Simulation summary

Within HSE06 hybrid DFT, Ba2SnPbO6 (C2/m) is found to have a shortest distance from Ba to its first shell of neighbours of 2.729 Å and a longest distance from Ba to its first shell of neighbours of 3.227 Å.

Within HSE06 hybrid DFT, Ba2LaTaO6 (R-3) (+1.6% uniaxial strain along [1-100]) (remark: doubtful: the cells may differ in a second way, such as a distortion that only some of them made, so their differences needn't come from the stated change) is found to have a shortest distance from Ba to its first shell of neighbours of 2.729 Å and a longest distance from Ba to its first shell of neighbours of 2.780 Å.

Within r2SCAN meta-GGA, Ba4SbICl4 (Cm) is found to have a shortest distance from Ba to its first shell of neighbours of 3.055 Å and a longest distance from Ba to its first shell of neighbours of 3.795 Å.

Within r2SCAN meta-GGA, Ruddlesden-Popper Ba2ZrO4 (uniaxial [100] strain of +2%, laterally clamped) (remark: doubtful: two programs disagree under PBEsol) is found to have a shortest distance from Ba to its first shell of neighbours of 2.642 Å.

barium aluminate (BaAl2O4) (C2) (-2.4% uniaxial deformation along [001]) was studied in DFT (PBEsol) (remark: doubtful), where its shortest distance from Ba to its first shell of neighbours equals 2.658 Å.

Within HSE06 hybrid DFT, BaMgB2O5 (C2) is found to have a shortest distance from Ba to its first shell of neighbours of 2.712 Å and a longest distance from Ba to its first shell of neighbours of 3.081 Å.

Ba2BiSbO6 (R-3) (biaxially strained by +1% in the (0001) plane) was studied in r2SCAN meta-GGA (remark: doubtful: two programs disagree under PBEsol), where its shortest distance from Ba to its first shell of neighbours equals 2.785 Å and its longest distance from Ba to its first shell of neighbours equals 2.785 Å.

barium calcium tungstate (Ba2CaWO6) (C2/m) was studied in r2SCAN meta-GGA, where its shortest distance from Ba to its first shell of neighbours equals 2.768 Å and its longest distance from Ba to its first shell of neighbours equals 3.206 Å.

Within r2SCAN meta-GGA, BaAg2TiF8 (P2/m) is found to have a shortest distance from Ba to its first shell of neighbours of 2.611 Å and a longest distance from Ba to its first shell of neighbours of 2.741 Å.

Ba3Mg2As4 (C2/m) was studied in r2SCAN meta-GGA, where its shortest distance from Ba to its first shell of neighbours equals 3.291 Å and its longest distance from Ba to its first shell of neighbours equals 3.647 Å.

Within r2SCAN meta-GGA, Ba2SrPbSe4 (P2/m) is found to have a shortest distance from Ba to its first shell of neighbours of 3.277 Å and a longest distance from Ba to its first shell of neighbours of 3.280 Å.

Within r2SCAN meta-GGA, BaIn2TeSe3 (C2) is found to have a shortest distance from Ba to its first shell of neighbours of 3.437 Å and a longest distance from Ba to its first shell of neighbours of 3.569 Å.